## cubic indium sesquioxide, point defect Sb(In), indium site of S6 point symmetry, charge q = +2, scattering from mobile carriers omitted, [defect] = 1 × 10²⁶ m⁻³
HSE06 (partly with r2SCAN force constants) + T-matrix and Boltzmann transport results
remark: the same calculation in r2SCAN missed its lab check on dopants that give free carriers; the defect's scattering is probably a little low
loss of lattice thermal conductivity (LTC) at room temperature: 4.4 %
defect-induced thermal resistivity at room temperature: 3.6 m K/kW